Simulation summary

Crystal  Functional  net change in energy since the start [eV]
Si: the Si(001) surface with 1 B and 3 Ge added, and 1 Si removed, structure 76ca84  Ours   (PBEsol)  -0.46